DFT results

## InGaZnO$_4$ quenched into the amorphous state at 270 K ps⁻¹, O atom (bonded to 2 Ga and 2 Zn at 1.88 to 2.43 Å), defect-free, quenched sample 4
LAK on r2SCAN geometries results
remark: such values missed their lab check; a learned potential made the glass
C_Q (e²qQ/h) of ¹⁷O: 4.36 MHz